## GaN, F interstitial adjacent to In on the Ga site, charge 0, spin 1/2, about C1 symmetry, nucleus: Ga with 4 N at 1.90 to 1.93 Å, 1.9 Å from the atom with the most spin
PBEsol on HSE06 geometries results
remark: this charge is never the stable one; the isotropic part lacks core polarization
isotropic hyperfine parameter a(⁶⁹Ga): -93.8 MHz
Ga-69 dipolar hyperfine constant A<sub>dip</sub> (A∥ = A<sub>iso</sub> + 2A_dip): 1.62 MHz